Relaxed structures from a DFT study of Hf on Si's site near the interface of pseudomorphic Si0.75Ge0.25 on Si(001)

They can include metastable forms and reference structures, such as a clean host or a free molecule. Learned potentials proposed many of the starting structures, and made any amorphous part.

A periodic cell (Ge60HfSi419), relaxed in HSE06:
480
Lattice="12.174 12.174 0 -12.174 12.174 0 0 0 32.9198" pbc="T T T"
Si -0.61 1.855 0.688
Ge -1.83 5.476 0.709
Si 1.83 6.683 0.705
Si -6.706 7.926 0.701
Si 5.469 7.926 0.702
Ge -3.054 9.135 0.709
Ge 9.12 9.135 0.709
Ge 0.63 10.307 0.686
Si -7.906 11.566 0.71
Si 4.271 11.564 0.71
Si -4.26 12.773 0.682
Si 7.914 12.773 0.681
Si -0.61 14.029 0.687
Si -9.137 15.205 0.707
Si 3.038 15.205 0.706
Si -5.495 16.462 0.685
Si 6.678 16.462 0.684
Ge -1.831 17.647 0.709
Si 1.83 18.857 0.704
Ge 0.63 22.482 0.686
Si -6.069 6.11 2.049
Si 6.106 6.11 2.049
Ge 0.013 0.026 2.082
Si -1.204 3.634 2.099
Si 2.405 4.849 2.055
Si -2.423 7.31 2.116
Si 1.231 8.478 2.104
Si -7.32 9.739 2.079
Si 4.857 9.739 2.082
Si -3.704 10.979 2.082
Si 8.469 10.98 2.082
Ge 0.014 12.2 2.081
Si -8.515 13.389 2.075
Si 3.662 13.389 2.072
Ge -4.864 14.618 2.078
Ge 7.309 14.618 2.076
Si -1.204 15.806 2.101
Si 2.406 17.023 2.055
Si -2.423 19.481 2.113
Si 1.232 20.651 2.102
Ge 4.248 5.496 3.433
Si -4.264 6.711 3.43
Ge 4.249 17.67 3.434
Si -4.263 18.884 3.431
Si -3.01 3.032 3.467
Si 0.602 4.275 3.455
Si -0.593 7.893 3.472
Si -9.134 9.135 3.46
Si 3.04 9.136 3.461
Si -5.508 10.354 3.451
Si 6.669 10.354 3.456
Ge -1.868 11.569 3.491
Ge 10.304 11.569 3.491
Si -10.309 12.784 3.463
Si 1.869 12.783 3.457
Si -6.705 13.969 3.456
Si 5.469 13.971 3.456
Si -3.009 15.203 3.473
Si 0.604 16.449 3.454
Si -0.592 20.063 3.466
Ge -3.643 4.879 4.847
Si 3.609 7.319 4.835
Si -4.886 8.519 4.777
Si 7.294 8.517 4.782
Si -1.201 9.709 4.822
Si -9.707 10.973 4.817
Si 2.468 10.976 4.816
Si -6.085 12.175 4.831
Si 6.088 12.178 4.833
Ge -3.64 17.053 4.848
Si 0.006 18.251 4.85
Si 3.609 19.493 4.837
Si -1.202 21.877 4.814
Ge 1.209 2.434 4.865
Si 0.004 6.077 4.851
Si -2.452 13.418 4.89
Si 9.72 13.424 4.883
Ge 1.217 14.606 4.859
Ge -7.305 15.799 4.872
Ge 4.87 15.799 4.874
Si -1.793 5.464 6.245
Si 1.821 6.682 6.219
Ge -6.695 7.884 6.201
Ge 5.479 7.884 6.199
Ge -3.048 9.083 6.188
Ge 0.621 10.37 6.216
Si -7.911 11.615 6.192
Si 4.26 11.619 6.194
Si -4.287 12.813 6.215
Si 7.888 12.825 6.21
Si -1.787 17.638 6.245
Si 1.822 18.854 6.221
Ge -3.038 21.253 6.194
Ge 0.616 22.532 6.208
Si -0.643 1.825 6.265
Si 3.03 3.048 6.28
Si -0.63 13.994 6.259
Si 3.031 15.222 6.283
Si -5.465 16.426 6.258
Si 6.708 16.427 6.261
Si -0.009 0.015 7.623
Si -1.219 3.65 7.633
Si 2.427 4.877 7.617
Si -2.469 7.25 7.599
Si 1.206 8.498 7.574
Ge -7.292 9.787 7.596
Ge 4.88 9.789 7.59
Ge -3.634 10.977 7.609
Ge 8.548 10.988 7.594
Si 0.002 12.202 7.641
Si -8.517 13.395 7.61
Si 3.656 13.399 7.618
Si -4.867 14.611 7.611
Si 7.303 14.615 7.618
Si -1.198 15.819 7.62
Si 2.43 17.051 7.621
Si -6.093 18.226 7.618
Si 6.079 18.225 7.622
Si -2.449 19.421 7.612
Si 1.208 20.669 7.578
Si 0.611 4.265 8.992
Si 4.261 5.443 8.98
Si -4.273 6.646 8.972
Ge -0.642 7.928 8.974
Ge 3.004 9.143 8.996
Si -5.462 10.356 9
Si 6.718 10.378 8.975
Si -1.796 11.575 9.022
Si 10.376 11.575 9.021
Si -10.349 12.781 8.958
Si 1.835 12.804 8.99
Si -6.695 14.026 8.97
Si 5.475 14.031 8.979
Si -3.026 15.191 8.966
Si 9.125 15.204 8.995
Si 0.617 16.44 8.999
Si 4.261 17.617 8.985
Si -4.268 18.823 8.966
Ge -0.619 20.089 9.002
Ge 3.006 21.315 8.998
Si 1.238 2.421 10.316
Si -0.003 6.092 10.346
Ge 7.328 8.533 10.341
Si -3.655 17 10.311
Si -3.692 4.842 10.353
Ge 3.66 7.265 10.402
Ge -4.858 8.502 10.375
Si -1.223 9.762 10.409
Si -9.799 10.985 10.367
Si 2.375 10.985 10.373
Ge -6.055 12.204 10.376
Ge 6.116 12.204 10.375
Si -2.44 13.387 10.362
Si 9.729 13.385 10.367
Si 1.255 14.628 10.357
Si -7.306 15.816 10.368
Si 4.864 15.821 10.38
Si 0.029 18.249 10.385
Ge 3.662 19.44 10.406
Si -1.22 21.937 10.411
Ge -0.584 1.795 11.744
Ge -1.857 5.508 11.734
Si 1.767 6.694 11.745
Ge -0.584 13.972 11.744
Si -9.148 15.181 11.702
Si -5.441 16.402 11.695
Ge -1.854 17.685 11.733
Si -6.673 7.87 11.796
Si 5.521 7.903 11.756
Si -3.036 9.16 11.779
Si 9.138 9.164 11.779
Si 0.605 10.342 11.77
Ge -7.953 11.576 11.761
Ge 4.219 11.577 11.764
Si -4.218 12.801 11.787
Si 7.949 12.802 11.788
Si 3.044 15.231 11.759
Si 6.683 16.429 11.753
Si 1.813 18.847 11.794
Si 0.61 22.517 11.768
Si 2.27 4.796 12.995
Si -5.891 18.276 13.015
Si -2.48 7.336 13.141
Si 1.234 8.524 13.127
Si -8.571 13.412 13.146
Si 3.601 13.416 13.148
Si -4.843 14.629 13.124
Si 7.301 14.622 13.126
Si -2.44 19.527 13.146
Si 1.26 20.705 13.123
Ge -1.261 3.644 13.182
Ge -7.286 9.711 13.185
Ge 4.883 9.71 13.188
Si -3.641 10.969 13.155
Si 8.53 10.973 13.155
Si 0.007 12.135 13.164
Ge -1.217 15.836 13.177
Si 2.449 17.04 13.152
Si 6.095 18.233 13.161
Si 0.009 24.306 13.164
Si 0.602 4.24 14.525
Hf 4.256 5.488 14.515
Si -4.268 6.694 14.53
Ge -0.625 7.948 14.514
Si -1.821 11.556 14.521
Si 10.352 11.557 14.521
Si -10.348 12.742 14.521
Si 1.813 12.772 14.521
Ge -6.686 13.968 14.518
Ge 5.462 14.001 14.53
Si -3.079 15.249 14.542
Si 9.059 15.236 14.546
Si 0.646 16.444 14.526
Si 4.263 17.652 14.53
Si -4.216 18.893 14.537
Ge -0.591 20.137 14.514
Si 3.002 9.149 14.558
Si -5.43 10.341 14.555
Si 6.734 10.362 14.556
Si 3.031 21.281 14.557
Ge 1.231 2.411 15.924
Si -3.666 4.885 15.914
Ge 0.018 6.075 15.932
Si -4.856 8.511 15.909
Si 7.314 8.53 15.909
Si -1.231 9.774 15.931
Si -9.741 10.94 15.906
Si 2.418 10.977 15.904
Si -6.081 12.127 15.927
Si 6.082 12.153 15.93
Ge -2.456 13.395 15.915
Ge 9.713 13.392 15.917
Ge 1.224 14.609 15.926
Si 4.87 15.856 15.927
Si -3.657 17.061 15.915
Ge 0.021 18.256 15.935
Si 3.66 19.468 15.911
Si -1.226 21.951 15.93
Si 3.601 7.465 16.064
Si -7.249 15.702 16.072
Si -0.619 1.827 17.321
Si -1.851 5.465 17.299
Si -6.689 7.916 17.27
Si 5.508 7.959 17.321
Si -3.045 9.129 17.285
Si 9.131 9.133 17.285
Si 0.604 10.36 17.284
Si -7.923 11.554 17.278
Si 4.25 11.557 17.279
Si -4.294 12.77 17.312
Si 7.876 12.768 17.313
Si -0.619 14.006 17.323
Si 3.076 15.231 17.308
Si -5.433 16.435 17.334
Si 6.694 16.449 17.286
Si -1.846 17.641 17.302
Si 1.868 18.877 17.315
Si 0.608 22.534 17.283
Si 1.82 6.719 17.366
Si -9.12 15.188 17.358
Si -6.089 6.097 18.648
Si -7.307 9.734 18.643
Si 3.662 13.389 18.649
Si 7.296 14.616 18.65
Si -2.436 19.481 18.649
Si 1.222 20.707 18.649
Si -1.226 3.654 18.667
Si 2.443 4.868 18.679
Si 6.089 6.1 18.658
Si -2.438 7.305 18.651
Si 1.19 8.547 18.686
Si 4.882 9.766 18.68
Si -3.66 10.947 18.657
Si 8.513 10.949 18.662
Si -0.002 12.174 18.661
Si 12.173 12.171 18.663
Si -8.528 13.356 18.685
Si -4.847 14.604 18.685
Si -1.224 15.829 18.672
Si 2.447 17.045 18.669
Si 0.605 4.264 20.023
Si 4.27 5.483 20.027
Si -4.265 6.701 20.012
Si -0.629 7.922 20.033
Si -9.13 9.135 20.014
Si 3.043 9.138 20.019
Si -5.486 10.343 20.015
Si 6.699 10.363 20.041
Si -1.831 11.561 20.016
Si 10.343 11.56 20.016
Si -10.356 12.766 20.038
Si 1.83 12.787 20.011
Si -6.694 13.998 20.022
Si 5.479 14.003 20.018
Si -3.031 15.208 20.045
Si 9.122 15.215 20.018
Si 0.611 16.44 20.017
Si 4.269 17.658 20.023
Si -4.26 18.878 20.019
Si -0.606 20.087 20.006
Si 1.215 2.434 21.379
Si -3.656 4.872 21.372
Si -0.003 6.091 21.38
Si 3.651 7.311 21.379
Si -4.875 8.522 21.378
Si 7.302 8.525 21.384
Si -1.232 9.744 21.389
Si -9.742 10.946 21.39
Si 2.437 10.964 21.378
Si -6.085 12.171 21.378
Si 6.093 12.189 21.39
Si -2.426 13.381 21.391
Si 9.736 13.389 21.376
Si 1.219 14.61 21.374
Si -7.302 15.826 21.381
Si 4.872 15.829 21.378
Si -3.653 17.047 21.379
Si 0.001 18.265 21.374
Si 3.651 19.483 21.376
Si -1.219 21.909 21.374
Si -0.612 1.826 22.736
Si 3.041 3.047 22.735
Si -1.83 5.479 22.735
Si 1.824 6.699 22.737
Si -6.699 7.915 22.738
Si 5.476 7.915 22.74
Si -3.055 9.134 22.745
Si 9.131 9.13 22.739
Si 0.607 10.351 22.735
Si -7.913 11.567 22.738
Si 4.262 11.572 22.738
Si -4.26 12.778 22.741
Si 7.918 12.788 22.746
Si -0.6 13.997 22.741
Si 3.043 15.221 22.734
Si -5.477 16.435 22.739
Si 6.697 16.436 22.737
Si -1.825 17.655 22.735
Si 1.825 18.873 22.735
Si 0.603 22.515 22.741
Si -1.22 3.653 24.095
Si 2.433 4.872 24.094
Si -6.089 6.088 24.095
Si 6.085 6.087 24.096
Si -2.438 7.304 24.095
Si 1.216 8.525 24.095
Si -7.305 9.741 24.097
Si 4.869 9.743 24.095
Si -3.657 10.957 24.106
Si 8.524 10.957 24.099
Si 0.003 12.173 24.101
Si 12.171 12.173 24.095
Si -8.523 13.394 24.094
Si 3.651 13.396 24.096
Si -4.869 14.607 24.095
Si 7.308 14.613 24.1
Si -1.216 15.827 24.094
Si 2.433 17.046 24.093
Si -2.434 19.477 24.097
Si 1.214 20.693 24.1
Si -3.043 3.045 25.459
Si 0.607 4.264 25.453
Si 4.259 5.479 25.453
Si -4.262 6.694 25.455
Si -0.611 7.914 25.453
Si -9.132 9.133 25.453
Si 3.043 9.134 25.452
Si -5.483 10.347 25.46
Si 6.695 10.348 25.455
Si -1.826 11.567 25.458
Si 10.348 11.567 25.458
Si -10.35 12.786 25.452
Si 1.828 12.786 25.457
Si -6.697 14 25.452
Si 5.478 14.001 25.453
Si -3.043 15.216 25.453
Si 0.608 16.437 25.454
Si 4.259 17.653 25.452
Si -4.261 18.868 25.454
Si -0.611 20.085 25.459
Si 1.216 2.438 26.812
Si -3.655 4.868 26.816
Si -0.002 6.089 26.814
Si 3.65 7.306 26.808
Si -4.869 8.52 26.814
Si 7.306 8.52 26.811
Si -1.217 9.74 26.815
Si -9.74 10.96 26.811
Si 2.437 10.96 26.813
Si -6.092 12.175 26.814
Si 6.085 12.174 26.812
Si -2.435 13.393 26.817
Si 9.739 13.393 26.818
Si 1.217 14.613 26.814
Si -7.306 15.826 26.81
Si 4.869 15.826 26.81
Si -3.655 17.04 26.813
Si -0.003 18.26 26.817
Si 3.651 19.48 26.808
Si -1.217 21.914 26.815
Si -0.607 1.831 28.175
Si 3.044 3.046 28.17
Si -1.829 5.476 28.172
Si 1.827 6.699 28.169
Si -6.697 7.909 28.166
Si 5.478 7.91 28.165
Si -3.044 9.132 28.173
Si 9.13 9.132 28.173
Si 0.611 10.35 28.17
Si -7.917 11.568 28.174
Si 4.26 11.567 28.174
Si -4.266 12.783 28.172
Si 7.909 12.783 28.172
Si -0.607 14.004 28.175
Si 3.045 15.22 28.171
Si -5.483 16.431 28.172
Si 6.691 16.432 28.173
Si -1.83 17.647 28.172
Si 1.827 18.873 28.17
Si 0.611 22.524 28.17
Si 0.005 0.003 29.528
Si -1.218 3.654 29.538
Si 2.436 4.874 29.527
Si 6.078 6.083 29.527
Si -2.44 7.302 29.526
Si 1.222 8.525 29.528
Si -7.302 9.735 29.522
Si 4.873 9.735 29.522
Si -3.654 10.96 29.532
Si 8.52 10.96 29.532
Si 0.005 12.176 29.528
Si -8.523 13.396 29.534
Si 3.652 13.395 29.533
Si -4.877 14.605 29.533
Si 7.298 14.606 29.533
Si -1.219 15.827 29.539
Si 2.437 17.048 29.528
Si 6.078 18.258 29.528
Si -2.441 19.474 29.526
Si 1.221 20.699 29.529
Si 0.616 4.266 30.89
Si 4.255 5.48 30.897
Si -4.272 6.696 30.881
Si -0.61 7.909 30.875
Si -9.12 9.125 30.887
Si 3.055 9.125 30.887
Si -5.484 10.349 30.886
Si 6.691 10.349 30.886
Si -1.823 11.574 30.884
Si 10.351 11.574 30.883
Si -10.347 12.785 30.892
Si 1.828 12.784 30.892
Si -6.701 14.001 30.901
Si 5.474 14.001 30.9
Si -3.051 15.212 30.891
Si 9.124 15.213 30.891
Si 0.616 16.439 30.89
Si 4.255 17.654 30.897
Si -4.273 18.87 30.881
Si -0.61 20.082 30.875
Si -3.68 4.867 32.234
Si 0.02 6.099 32.241
Si -4.901 8.515 32.238
Si 7.274 8.514 32.238
Si -1.221 9.735 32.216
Si -9.7 10.961 32.235
Si 2.476 10.96 32.236
Si -3.681 17.039 32.233
Si 0.02 18.271 32.242
Si -1.221 21.909 32.216
Si 1.22 2.438 32.251
Si 3.649 7.304 32.264
Si -6.089 12.171 32.255
Si 6.086 12.17 32.254
Si -2.432 13.392 32.256
Si 9.742 13.392 32.256
Si 1.22 14.612 32.251
Si -7.319 15.828 32.261
Si 4.855 15.828 32.26
Si 3.649 19.478 32.263
